DFT (LDA) predicts that the titanium molybdenum silicide Ti2MoSi2 in P4/mbm has a DOS near EF (about ±0.4 eV) of 0.525 states/eV per atom. DFT (LDA) predicts that Ge substituting for C in Hf4SiC2 in P21/m (1 in 8) has a DOS near EF (about ±0.4 eV) of 0.431 states/eV per atom. PET-OMat-S (machine-learned potential) gives Nb_Hf (site 1 of 2) in titanium hafnium tantalum selenide TiHf2TaSe8 in P2/m (1 in 4) (remark: doubtful: it includes the strain energy of another functional's geometry) a substitutional energy of 1.7 eV. SevenNet-l3i5 (machine-learned potential) predicts that CoO5SrTe in C2/c has a lowest Γ-point phonon frequency excluding acoustic modes (imaginary reported as negative) of 41.97 cm^-1. PET-OMAD-S (machine-learned potential) predicts that In_La^{×} in lanthanum indium carbide La6In2C in Fm-3m (36-atom cell, from the pure elements) has a formation enthalpy of -0.1 eV. DFT-r2SCAN predicts that intermetallic Ca6Pt5Au in Immm has an enthalpy of formation of -0.9 eV/atom. DFT-r2SCAN gives v_Hf^{×} (site 5 of 5) in titanium hafnium niobium carbide TiHf5NbC7 in Cm (42-atom cell) a DOS near EF (about ±0.4 eV) of 0.323 states/eV per atom. optB88-vdW predicts that YF3 (yttrium(III) fluoride) in Pm-3m has a calculated bandgap energy of 7.1 eV. DFT-r2SCAN gives Rh_Si in eta-Fe5Si3 (1 in 12) (remark: doubtful: the cells may differ in a second way, such as a distortion that only some of them made, so their differences needn't come from the stated change) an a-axis lattice constant of 6.771 angstrom, a c-axis length of 4.662 angstrom, a mean dopant-site bond length (CN = 11) of 2.545 angstrom and a per-atom volume change ΔV/V0 of 2.566 %. HISS gives a (001) slab of intermetallic WIr8 in I4/mmm (5.8 Å film) a work function of 5.4 eV. DFT-r2SCAN gives Rb4CuAu3O8 in Cm an effective mass of electrons of 2.61 m_e. MACE-MPA-0 (machine-learned potential) predicts that intermetallic MoMnFeAl in F-43m (remark: without LO-TO splitting) has a highest Γ-point phonon frequency of 337 cm^-1.